At the r²SCAN level, a Ga atom (bonded to 4 O; 3.35 Å from the defect) at interstitial H (charge -1; as H on metal; nearest metals Zn at 1.7 Å, In at 1.9 Å, Zn at 3.0 Å, Ga at 3.3 Å and Ga at 3.5 Å) in amorphous InGaZnO4 of low density (5.53 g/cm³) (remark: not checked against measurements; a learned potential made the glass; usually not the lowest form at this charge; without the cell's charged background, about 0.2 eV higher per unit of positive charge; with the core hole its sign may differ) shows an initial-state Ga 1s core-level binding energy shift relative to the Ga average in the defect-free film of -0.08 eV and an initial-state Ga 1s core-level shift (CLS) from the same atom's binding energy in the pristine structure of -0.10 eV.